Calculated properties

| formula | symmetry | system | functional | result |
|---|---|---|---|---|
| CdZnS2 | #115 | +1.6% biaxial strain parallel to (110) | Stillinger-Weber (force field) | energy difference ΔE with respect to the unstrained lattice 3.489 meV per atom; half-trace of the in-plane stress tensor (compression negative) 1.547 GPa |
| TaNb3As2P2 | #8 | +0.75% biaxial strain parallel to (001) | PET-OMat-S+D3(BJ) (machine-learned potential) | energy difference ΔE with respect to the unstrained lattice 1.718 meV per atom; half-trace of the in-plane stress tensor (compression negative) 2.164 GPa |
| CMn2 | C2/m | spins up-down-up-down | WC | net spin moment 0.00 μ_B/atom |
| Co3PdNi4 | #12 | 5 GPa | GGA-PBEsol | net spin moment 0.99 μ_B/atom |